{"formula": "Ca2SrPBi", "sg": "P4/mmm, No. 123", "xc": "MACE-MPA-0 (machine-learned potential)", "cell volume per atom [Å³ per atom]": 32.3}
{"formula": "Ge3Si", "sg": "P3m1, No. 156", "case": "(11-20)-oriented surface, H-capped slab of thickness 5.9 Å", "xc": "DFT (PBE)", "IP [eV]": 5.08}
{"formula": "CrAu4", "sg": "I4/m", "xc": "DFT (PBE)", "a [Å]": 6.552, "c-axis length [Å]": 4.102, "mass density [g cm⁻³]": 15.84, "mean nearest-neighbour distance [Å]": 2.890, "minimum distance between any two atoms [Å]": 2.887}
{"formula": "InAl3N4", "sg": "P3m1", "xc": "DFT (PBE)", "calculated smallest valence-to-conduction band gap at the same k-point [eV]": 1.419}
{"formula": "Mo2Pt4NiSi5", "sg": "Pm, No. 6", "case": "Ge substituting for Si (site 5 of 5), 1/10 substitution", "xc": "r2SCAN meta-GGA", "a [Å]": 5.485, "cell length b [Å]": 3.430, "c-axis length [Å]": 9.410, "doped-site bond distance d_avg, averaged over the 8 nearest neighbours [Å]": 2.620, "ΔV/V (per-atom volumes) [%]": 0.589}
{"formula": "YNbPd", "sg": "I4mm", "case": "(110) surface, 9.1 Å film", "xc": "DFT (PBEsol)", "surface energy σ [J/m²]": 1.39}
{"formula": "GdYAl2O6", "sg": "R32, No. 155", "xc": "MACE-MPA-0 (machine-learned potential)", "cell volume per atom [Å³ per atom]": 10.5}
{"formula": "BAs", "sg": "P-6m2, No. 187", "case": "sheet, 2-layer-thick film", "xc": "rev-vdW-DF2", "mean nearest-neighbour distance [Å]": 1.956, "thickness between the outermost atoms [Å]": 3.748, "mean interlayer distance [Å]": 3.694}
{"formula": "TiGe2O6", "sg": "C2, No. 5", "xc": "DFT (PBE)", "average distance from Ge to its 4 nearest neighbors [Å]": 1.765, "average distance from Ti to its 4 nearest neighbors [Å]": 1.818}
{"formula": "beta-Ge3N4", "case": "(0001)-oriented surface, film thickness 4.6 Å", "xc": "DFT (PBEsol)", "conduction band minimum below the vacuum level [eV]": 5.66}
{"formula": "MgCdZn2O4", "sg": "Cm, No. 8", "case": "(0 1 0)-oriented surface, film thickness 8.3 Å", "xc": "DFT (PBEsol)", "IP [eV]": 5.80}
{"formula": "TaWN2", "sg": "Imm2", "case": "(100) surface, 7.3 Å film", "xc": "DFT (PBEsol)", "remark": "doubtful: it includes the strain energy of another functional's geometry", "surface energy σ [J/m²]": 2.83}
{"formula": "HfSeTe", "sg": "P3m1", "xc": "DFT-LDA", "electronic density of states near the Fermi level (within about 0.2 eV) [states/eV per atom]": 0.237, "mean Fermi velocity ⟨vF⟩ [10⁵ m/s]": 4.265}
{"formula": "Ti2CN", "sg": "R-3m, No. 166", "case": "neutral N antisite on the C site, 28-atom cell, chemical potentials of the pure elements", "xc": "DFT (PBEsol)", "energy of formation [eV]": -1.95}
{"formula": "NaBiF4", "sg": "R-3m", "case": "(11-20) surface, 4.0 Å film", "xc": "HSE06@PBE", "IP [eV]": 7.96}
{"formula": "ZrPtS4", "sg": "P3m1, No. 156", "case": "Cl substituting for S (site 2 of 4), doped with 6.25% chlorine", "xc": "PBE0", "calculated largest eigenvalue gap in the neighborhood of the Fermi level [eV]": 0.831, "calculated HOMO-LUMO gap [eV]": 0.000}
{"formula": "Sr2ZrTiO6", "sg": "I4/m", "case": "(100) surface, 8.4 Å film", "xc": "LDA+U", "IP [eV]": 6.10}
{"formula": "TaNbC2", "sg": "P-6m2", "case": "(11-20) surface, 5.6 Å film", "xc": "DFT (PBE)", "mean nearest-neighbour distance [Å]": 2.084, "extent of the slab's atomic coordinates along the surface normal [Å]": 4.132, "minimum distance between any two atoms [Å]": 2.039}
{"formula": "HfTiGe2Si2", "sg": "F222, No. 22", "case": "Sc substituting for Hf, doped with 12.5% scandium", "xc": "DFT (PBE)", "electronic density of states near the Fermi level (within about 0.4 eV) [states/eV per atom]": 0.362}
{"formula": "GeBi2Te4", "sg": "R-3m", "case": "sheet, 1 layer", "xc": "r²SCAN+rVV10", "IP [eV]": 5.36}
{"formula": "fcc Pd", "case": "(1 1 1)-oriented surface, film thickness 6.8 Å", "xc": "DFT (PBE)", "surface energy σ [J/m²]": 1.38, "experiment": "Pd (fcc, Fm-3m): mean surface energy 2.1 J/m²"}
{"formula": "W2B", "sg": "I4/mcm, No. 140", "case": "neutral W-site vacancy, periodic cell with 24 atoms", "xc": "r²SCAN+SOC", "electronic density of states near the Fermi level (within about 0.4 eV) [states/eV per atom]": 0.439}
{"formula": "YSn3", "sg": "Pm-3m", "xc": "DFT (PBE)", "mean Fermi velocity ⟨vF⟩ [10⁵ m/s]": 7.397}
{"formula": "LuYO3", "sg": "P3m1, No. 156", "case": "(11-20)-oriented surface, film thickness 3.6 Å", "xc": "BLYP", "remark": "doubtful: it includes the strain energy of another functional's geometry", "surface energy σ [J/m²]": 1.08}